Calculated properties

Within r²SCAN ΔSCF on r²SCAN+rVV10 geometries, an O atom (bonded to C and Ti; one of 4 alike) of gaseous tetraisopropoxotitanium (Ti(OiPr)4) (isolated molecule) is found to have an O 1s binding energy (referenced to the vacuum level, calibrated to one measured line) of 536.33 eV, an O 1s core-level shift with respect to O bound to 2 H atoms in gaseous H2O of -3.57 eV, an O 1s initial-state shift vs. O bound to 2 H in H2O(g) of -0.69 eV and an O 1s BE shift due to final-state effects, referenced to O with 2 bonded H neighbors in H2O vapor of -2.88 eV.
Within DFT-HSE06, the C(O) defect in hafnium oxide (HfO2) (Pca2_1, orthorhombic) (in its lowest form at each charge) (remark: the supercell may bias an open shell's anisotropy; not checked against measurements) is found to have a sensitivity of the defect formation energy to biaxial tensile strain in the (001) plane, charge state -1, electron chemical potential at the VBM of -164 meV/% and a formation energy strain slope, uniaxial tension ∥ [100], q = -1, E_F − E_VBM = 0 of -41 meV/%.
The B(N) defect in sinoite (disilicon dinitride oxide) was studied in r²SCAN with HSE06 band edges (remark: a further charge may be stable; a charge may not be stable; the carriers may be the host's own), where its q_max (stable charge states) equals 4 e.
Cl/NiAl(110) with 8.7 Cl atoms nm⁻² adsorbed on the originally clean surface (0.92 nm² cell) was studied in RPBE//r²SCAN+rVV10 (remark: r2SCAN+rVV10 missed its lab check on level shifts), where its work function equals 4.66 eV and its Δφ vs. the unmodified surface equals 0.04 eV.
One Cl2 molecule in FSG (SiOF) with 7 at.% F (modeled as Si36F8O68) (at one cell's bottleneck, in a ring of 11 Si and 11 O atoms, centred 1.98 Å from the nearest atom of the undisturbed glass, closest contact Cl to F 2.76 Å) was studied in r²SCAN+rVV10 (remark: the glass is a bond-switching model), where its hop distance over the barrier equals 2.2 Å, its maximum net displacement of a glass atom in the jump over the barrier equals 1.7 Å, its energy barrier for that single jump from its higher-energy side at coarser settings equals 0.18 eV and its diffusion barrier of that individual hop from its more stable site, with coarser settings equals 0.78 eV.
Within RPBE at r²SCAN's lattice, O(i)–Sn(Ga) in IGZO (InGaZnO4) (P2/m, monoclinic) (Ga and Zn ordered in rows, charge -1, Cs symmetry) (remark: further local modes may be missing) is found to have an average distance between the defect O atom and 2 neighboring Zn atoms of 1.907 Å.
Within rev-vdW-DF2, the reaction H2* → 2 H* on Al/Sc-terminated Al3Sc(111) precovered with 13.8 N per nm² (1.16 nm² cell) (remark: the surface itself rearranges; counts from the reactant's rearranged layer; the layer is metastable) is found to have a stretched H–H distance of the dissociating bond in the transition state of 1.06 Å, a transition-state imaginary-mode wavenumber with immobile slab atoms, sign dropped of 937 cm-1 and a ZPE correction to the forward barrier of 0.01 eV.
Within DFT-HSE06, B on Al's site in wurtzite AlN (P63mc) (charge +1, spin 1/2, about Cs symmetry, nucleus: Al with 4 N at 1.86 to 1.88 Å, 1.88 Å from the atom with the most spin, mean of 2 alike) (remark: the sign means little, as η is near 1) is found to have a ²⁷Al quadrupolar coupling constant of -3.38 MHz and an electric field gradient asymmetry parameter of 0.93.
Within scalar-relativistic PBE0, a neutral Li atom interacting with a neutral Hg atom in vacuum (lowest electronic state found, relative to the separate atoms) (remark: not checked against measurements) is found to have an interaction potential at an internuclear distance of 0.125 Å of 9862.0 eV, an interaction potential at an internuclear distance of 0.15 Å of 6998.8 eV, an interaction potential at an internuclear distance of 0.2 Å of 3879.4 eV, an interaction potential at an internuclear distance of 0.25 Å of 2389.7 eV, an interaction potential at an internuclear distance of 0.3 Å of 1580.2 eV and an interaction potential at an internuclear distance of 0.35 Å of 1086.3 eV.
atomic S adsorbed on fluorinated α-Al2O3(0001), with 15.3 bridging F per nm² (coverage 0.73 per nm²) was studied in r²SCAN+rVV10, where its substrate deformation energy E_def,sub equals 0.00 eV, its interaction energy between the distorted adsorbate and distorted surface equals -0.13 eV, its non-local van der Waals contribution to the adsorption energy equals -0.09 eV and its ΔE_ZPE on adsorption equals 0.01 eV.
Ni(acac)2 adsorbed on Ni/Si-terminated NiSi(111) precovered with 2.6 H per nm² (1.54 nm² cell, acac: acetylacetonate) was studied in optB88-vdW//rev-vdW-DF2 (remark: the same calculation in rev-vdW-DF2 missed its lab check on clean surfaces), where its energy of adsorption (negative = exothermic) equals -2.26 eV.
atomic Cl adsorbed on Si(100)-(2×1), with one Cl on each dimer atom (coverage 0.85 per nm²) was studied in HSE06-D3//r²SCAN+rVV10 (remark: not checked against measurements; a bond of the surface opens), where its adsorption energy, defined as E(adsorbate/surface) − E(surface) − E(free adsorbate) equals -1.60 eV and its adsorption energy E_ads, with ½ E(Cl2) as the adsorbate reference equals -0.28 eV.
Within HSE06-D3(BJ)//r²SCAN+rVV10, the CdF2 surface with (111) orientation (1.50 nm² cell) is found to have a HOMO level of the slab relative to vacuum of -9.58 eV and an E_CBM − E_vac of the slab of -4.19 eV.
Within scalar-relativistic r²SCAN, a neutral V atom interacting with a neutral Tc atom in vacuum (lowest electronic state found, relative to the separate atoms) (remark: not checked against measurements; r2SCAN's free V atom has a configuration that isn't the lowest in CCSD(T); r2SCAN's free Tc atom has a configuration that isn't the lowest in CCSD(T)) is found to have an interaction potential at an internuclear distance of 1.5 Å of -0.214 eV and an interaction potential at an internuclear distance of 1.6 Å of -2.551 eV.
Within r²SCAN (VASP), Al on Si's site at the double Shockley stacking fault (6,2) on (0001) in SiC (P63mc) (4H polytype, Zhdanov numbers counted towards the Si face, charge -1) is found to have a Bader charge of Al at the site nearest the fault plane of 2.3 e, a minimum Al–C separation for the site nearest the fault plane of 1.970 Å, an off-site shift Δr(Al) at the site closest to the fault of 0.00 Å, a Bader charge of Al far from the fault of 2.3 e, a d_min(Al–C) far from the fault of 1.972 Å and an off-site shift Δr(Al) at a site remote from the fault of 0.00 Å.
gaseous BCl(NEtMe) (name: chloro(ethylmethylamido)boron) was studied in ωB97M-V//ωB97X-D3(BJ), where its cation relaxation energy (E_relaxed − E_neutral geometry) equals -1.55 eV and its anion relaxation energy (E_relaxed − E_neutral geometry) equals -0.44 eV.